First-principles data

Within SevenNet-0 (machine-learned potential), Hf$_2$Ti$_3$VIn$_2$C$_2$ (Fmmm, no. 69) (remark: doubtful: the cell and its end members may not have kept one structure) is found to have a HfTi$_2$InC–HfV$_2$InC mixing energy (P4/mmm endmembers as reference) of 3.839 meV per atom.